r2SCAN+U predicts that CaMn2(P2O7)2 (space group P1) has a dE_g/dP of 64.5 meV/GPa, a calculated band gap volume deformation potential of -2.96 eV, a calculated hydrostatic deformation potential of the lowest direct gap (dE/d ln V) of -2.76 eV, a volume scaling exponent of the magnetic moment of 0.05 and a B of 45.8 GPa.
DFT (r2SCAN) gives tetragonal Sr2Pt4As2P (space group I-4m2) an EFG tensor eigenvalue V_zz for Sr of -2.36 ×10²¹ V/m², a (V_xx − V_yy)/V_zz at the Sr site of 0.92, a Sr quadrupolar coupling magnitude of 17.4 MHz, a highest Sr NQR frequency of 2.69 MHz, an EFG tensor eigenvalue V_zz for As of 4.48 ×10²¹ V/m² and a (V_xx − V_yy)/V_zz at the As site of 0.49.
DFT (r2SCAN) predicts that cubic CoSnGe (space group F-43m) has an ω_p of 5.30 eV, a Fermi velocity v_F (rms) of 6.21 ×10⁵ m/s and a bulk resistivity × electron mean free path of 11.1 ×10⁻¹⁶ Ω m².
r2SCAN shifted to the HSE06 gap predicts that trigonal Tl2TcF6 (space group P-3m1) has an energy at which direct absorption first reaches 1 per micrometre of 4.35 eV, a calculated E_onset − E_g of 0.09 eV, an energy at which direct absorption first reaches 10 per micrometre of 5.93 eV, an absorption coefficient at 589 nm from direct transitions of 0.00 per μm and an ideal solar cell efficiency for a 0.5 μm thick absorber with direct absorption only of 0.0 %.
DFT (r2SCAN) predicts that phenacite-type Ge3N4 has a valence-band hole effective mass within the ab plane of 8.4 m_e and a c-axis hole mass m_h,c of 1.4 m_e.
hybrid DFT (HSE06) predicts that orthorhombic Ba2Au5Sb3 (space group Ibam) has a calculated SOC-corrected band gap of 0.00 eV.
DFT (r2SCAN) gives GaAlF6 (space group R-3) an elastic modulus c15 of -4.8 GPa.
DFT (r2SCAN) predicts that rhombohedral Sr2Ag6Al3 (space group R-3c) has a 4d-projected electron count per Ag site in the occupied bands of 9.8, a normalized first moment of the occupied Ag 4d projected density of states about E_F of -5.24 eV, a 3p-projected electron count per Al site in the occupied bands of 2.8 and a normalized first moment of the occupied Al 3p projected density of states about E_F of -2.86 eV.
DFT (r2SCAN) gives MnFe5Rh6 (space group Cmmm) a ΔE_f of -0.28 eV per atom.
DFT (r2SCAN) gives monoclinic GdLu3S6 (space group P2_1/m) a magnetic moment per atom of 0.70 μB/atom.
DFT (r2SCAN) predicts that monoclinic BaCa2F7 (space group C2/m) has a magnetic moment per atom of 0.10 μB/atom.
r2SCAN+U gives Pb2VOF6 (space group C2/c) an elastic shear modulus of 19.2 GPa, a Young's modulus (Y) of 51.4 GPa, a Poisson ratio of 0.34, a crystallographic density D_x of 6.72 g/cm^3, a B of 50.6 GPa and a universal anisotropy index (5G_V/G_R + K_V/K_R − 6) of 0.47.